First-principles data

r2SCAN+rVV10 predicts that the point defect Re$_{B}$ in h-boron nitride [P6$_{3}$/mmc, hexagonal] has a shortest Re–N bond length, q = -1 of 1.98 Å and a Re off-site displacement, q = -1 of 1.46 Å.